Calculated properties

crystal & symmetry & system & expt. & method & remark & result \\
\hline
hexagonal ZrNi2Sn & No. 194 & in the unit cell of ZrNi2Ge & - & GGA-PBEsol & - & density of states within about 0.2 eV of the Fermi energy 0.714 states/eV per atom \\
Hg2Cd2S3Se & Pmm2 & - & - & MACE-MPA-0 (machine-learned potential) & - & average volume per atom 28 Å³ per atom \\
tetragonal Fe5Co4Pt & No. 123 & +3.6% uniaxial deformation along [001] & - & DFT-LDA & - & net spin moment 2.0 μ_B/atom \\
Fe2Pt3Co2 & C2/m & - & - & GGA-PBEsol & - & net spin moment 1.5 μ_B/atom \\
triclinic Ba2Cu2Cd2Te5 & No. 1 & ordering with P1 symmetry, 56% of pairs unlike & - & HISS & doubtful: it includes the strain energy of another functional's geometry & ΔE relative to the C2/m configuration 31.92 meV atom⁻¹ \\
monoclinic Ca2Ag2ZnNi7 & No. 6 & - & - & r²SCAN+rVV10 & - & formation energy from the elements -0.1 eV per atom \\
tetragonal SrAuGe3 & No. 107 & - & - & GGA-PBEsol & - & average volume per atom 21 Å³ per atom \\
tetragonal CO2 & No. 136 & at a pressure of 8 GPa & - & MVS & - & electron band mass 0.83 mₑ \\
orthorhombic UBi2 & No. 62 & - & UBi2 (Cu2Sb type, P4/nmm): ordered moment = 2.1 μB (for U, neutron diffraction) & HSE12s & - & density of states within about 0.4 eV of the Fermi energy 0.346 states/eV per atom; electron spin polarization in an energy window around EF 45.32 %; highest spin moment of any atom 2.075 μ_B \\
orthorhombic Ga3AlPSb3 & No. 25 & - & - & GGA-PBEsol & - & K0 58 GPa \\
orthorhombic Ti2N2S & No. 36 & -2% uniaxial deformation along [001] & - & r2SCAN meta-GGA & - & maximum distance from Ti to its first-shell neighbors 1.908 angstrom; mean lateral strain ε_lat 0.491 % \\
tetragonal CuAl2PSe2 & No. 119 & - & - & GGA-PBEsol & - & average volume per atom 21 Å³ per atom \\
monoclinic In2ZrSnF10 & No. 12 & - & - & HSE06 hybrid DFT & - & calculated band-gap energy 3.5 eV \\
monoclinic MnCrB8 & No. 10 & - & - & PET-OMat-S (machine-learned potential) & - & K0 263 GPa \\
hexagonal Ni3GeTe2 & No. 194 & - & a = 3.911, c = 16.02 Å (hexagonal), density = 7.89 g/cm³ (hexagonal, X-ray density) & r²SCAN+D3(BJ) & - & lattice parameter a 3.901 angstrom; c lattice constant 16.26 angstrom; crystal density 7.807 g cm⁻³; mean nearest-neighbour distance 2.460 angstrom \\
rhombohedral PdAu6 & No. 166 & - & - & PET-OMat-S (machine-learned potential) & - & average volume per atom 18 Å³ per atom \\